Calculated properties

We ran HSE06 ΔSCF on r²SCAN+rVV10 geometries on a Hf atom (in Cl2Hf; bonded to 2 Cl, and to 3 O of the surface) of the adsorbed product of the step O-H* + O-HfCl3* → (O)2HfCl2* + HCl (earlier: HfCl4 binds at O-H and loses Cl as HCl) on HfO$_2$(001) (monoclinic, hydroxylated, bridging OH at 7.6 nm⁻²) (coverage = 0.95/nm2) (remark: not checked against measurements; the product may have lower forms; less sure for a transition metal in a compound) and found that its core-level Hf 4f7/2 binding-energy shift (relative to Hf bonded to 4 Cl in gaseous HfCl4) is -2.62 eV.